the gas-phase dissociative electron attachment e⁻ + FNO → NF⁻ + O | B2GP-PLYP-D3(BJ)//ωB97X-D3(BJ) (remark: not checked against measurements) | thermochemical threshold energy at 0 K 5.46 eV
surface reaction CH<sub>3</sub>NH_ads → CH<sub>3</sub>N_ads + H_ads on single-crystal Ru(0001) | optB88-vdW//rev-vdW-DF2 (remark: not checked against measurements) | reaction energy (each species adsorbed separately) -0.81 eV
an extra Fe atom in amorphous SiO2, charge +2, Fermi level at mid-gap, mean over cells' lowest sites | PBEsol on r2SCAN geometries (remark: not checked against measurements; a learned potential made the glass) | solution energy (against bulk Fe) 4.30 eV | solution energy (against a free Fe atom) -1.35 eV
am-InGaZnO<sub>4</sub>, O atom (bonded to 1 In and 2 Ga; 2.61 Å from the defect) at interstitial H (charge -1; as a hydroxyl; nearest metals Ga at 2.3 Å, In at 2.4 Å, Ga at 2.4 Å, Ga at 2.6 Å and In at 3.0 Å) | r2SCAN (remark: not checked against measurements; a learned potential made the glass; metals trap two of the electrons, and in HSE06 such forms are almost never as stable as charge +1; includes a lasting rearrangement of the glass; without the cell's charged background, about 0.2 eV higher per unit of positive charge; with the core hole its sign may differ) | initial-state O 1s binding-energy shift (relative to its element's mean in the defect-free film) -0.10 eV | initial-state O 1s binding-energy shift (relative to the same atom without the defect) -0.06 eV
model SiOCH: methylated a-SiO<sub>2</sub>, 2.8 Si-CH<sub>3</sub> nm⁻², 1.4 OH nm⁻², tricarbonyl(trimethylenemethane)ruthenium adsorbed, in-plane cell area 1.45 nm², pressure of the gas 10 Pa | transition-state theory on rev-vdW-DF2//r2SCAN+rVV10 (remark: not checked against measurements; one patch of a glass that a learned potential made; the slab may have a lower form) | log10 of the equilibrium fractional coverage by the intact molecule, ignoring reactions (250 °C) -9.1
antipolar Pbca ZrO<sub>2</sub> co-doped with 3.12% La on the cation sublattice and 1.56% F on the anion sublattice, fully relaxed, single Zr<sub>31</sub>LaO<sub>63</sub>F SQS | PBEsol (remark: not checked against measurements) | energy relative to the polar Pca21 phase -10.9 meV per formula unit
β-ZrF<sub>4</sub> (100) facet, reaction Zr(Me2amd)2* + 2 F* → Zr vacancy + ZrF2(Me2amd)2(g) (Me2amd = N,N'-dimethylacetamidinate) at a top Zr atom (originally bonded to 6 F), surface area of 1.54 nm² per cell | ωB97M-V//r2SCAN+rVV10 (remark: not checked against measurements; a state may be metastable) | desorption energy of the etch product 4.36 eV
amorphous In-Ga-Zn oxide (In:Ga:Zn = 1:2:1), O atom (neighbours Ga at 1.82 Å (which has 3 O), Zn at 1.89 Å (5 O), Zn at 1.93 Å (4 O); 2.41 Å from the defect) at an O vacancy (charge +1; the missing O was bonded to 1 In, 2 Ga and 1 Zn; nearest metals Ga at 1.8 Å, In at 1.9 Å, Ga at 2.1 Å, Zn at 2.5 Å and Zn at 3.5 Å) | r2SCAN (remark: a learned potential made the glass; this form is never the stable one in HSE06) | net s spin on the atom (in its PAW sphere) 0.004 electrons | net p spin on the atom (in its PAW sphere) 0.053 electrons